Calculated properties

OFR2 run on Mg₃SnSSe₃ (No. 8) finished: onset energy of strong light absorption (abs. coeff. 10/μm) = 2.225 eV, reflectance at 589 nm = 36.16 %, refractive index n (λ = 589 nm) = 4.008, k at 589 nm = 0.174, refractive index n (λ = 193 nm) = 1.964, k at 193 nm = 1.808
PBEsol run on bismuth orthotantalate (No. 2), point defect C_O (site 2 of 8), dopant: C, 6.25% finished: net spin magnetisation per cell = 2 Bohr magnetons
HSE06 run on LaRhPdP₂ (1 0 0) (No. 129), 4.2 Å thick film (remark: doubtful: it includes the strain energy of another functional's geometry) finished: surface formation energy = 1.3 J m⁻²
PET-OMat-S (machine-learned potential) run on PdNi₂Sn (No. 123) finished: bulk modulus K = 158 GPa
MACE-MPA-0 (machine-learned potential) run on Pd₆Au₅Al (0 0 1) (No. 71), 18.7 Å thick film finished: surface formation energy = 1.1 J m⁻²
HSE06 run on CoNiGe, slab cut parallel to the (101̄0) plane, ~11 Å thick, indexed on the ordered crystal's axes, outermost Co replaced by Ru finished: total magnetic moment per atom = 0.5 μB/atom
LDA run on W₂Co₃Ni₃ (No. 155) finished: N(E) within ~0.4 eV of E_F = 0.889 states/eV per atom
TASK run on huntite-type DyAl₃B₄O₁₂, point defect V_O (q = 0) (site 1 of 3), 40-atom supercell finished: net spin magnetisation per cell = 10 Bohr magnetons, largest atomic spin magnetic moment = 4.744 Bohr magnetons
AM05 run on Sr₃CaHf₄O₁₂ (No. 6) finished: computed largest spacing between adjacent energy levels near the Fermi level = 4.223 eV, computed gap between the highest occupied and lowest unoccupied levels = 4.223 eV
PBEsol run on TaRhP (0 0 1) (No. 62), 14.3 Å thick film finished: computed band gap E_g = 0.0 eV; vs experiment: bulk TaRhP (C37 (Co2Si type), Pnma): band gap = 0 eV (a metal, no gap)
B3PW91 run on Cu2HgI4 (P-42m), Br substituting for I, 1 in 16 finished: computed gap between the highest occupied and lowest unoccupied levels = 1.714 eV
r2SCAN run on MgCd₂Se₃ (101̄0) (No. 164), 3.4 Å thick film finished: surface formation energy = 0.5 J m⁻²